crystal & case & functional & remark & result \\
\hline
isolated slab with 3 metal-atom layers built from bulk P42/nmc HfO$_2$ in the (100) orientation & indexing cell: 3.6 × 3.6 × 5.2 Å, adsorbates: none & r²SCAN on r²SCAN+rVV10 geometries & not checked against measurements; the film left that phase as it relaxed, and what it became depends on the search & surface excess energy per unit area relative to the parent crystal, averaged over both sides 1.537 J/m²; ΔE$_{tot}$ w.r.t. the bulk P21/c phase 1323.4 meV per cation; absolute electrostatic potential energy difference between the vacuum regions on either side of the slab 0.00 eV \\
free-standing (101) slab of polar orthorhombic (Pca21) ZrO$_2$ with 8 cation layers & polar axis ∥ c, HCl coverage of 1 per 37 Å² cell on each face, face signs from as-cut P & PBEsol on r²SCAN+rVV10 geometries & not checked against measurements; the film left that phase as it relaxed, and what it became depends on the search & slab energy in excess of the bulk crystal and free HCl at 0 K, divided by the total area of both surfaces 0.611 J/m²; total energy referenced to the bulk monoclinic (P21/c) crystal and isolated HCl molecules at T = 0 K 228.9 meV per cation; [E(slab + n HCl) − E(bare slab) − n E(HCl)]/n -2.715 eV \\
isolated slab with 5 metal-atom layers built from bulk P42/nmc Hf$_{0.5}$Zr$_{0.5}$O$_2$ in the (110) orientation & indexed with a = 3.6 Å, b = 3.6 Å, c = 5.2 Å, alternating Hf/Zr layers, no adsorbates & r²SCAN+rVV10 & not checked against measurements; the film left that phase as it relaxed, and what it became depends on the search & surface excess energy per unit area relative to the parent crystal, averaged over both sides 1.617 J/m²; ΔE$_{tot}$ w.r.t. the bulk P21/c phase 624.1 meV per cation; absolute electrostatic potential energy difference between the vacuum regions on either side of the slab 0.08 eV \\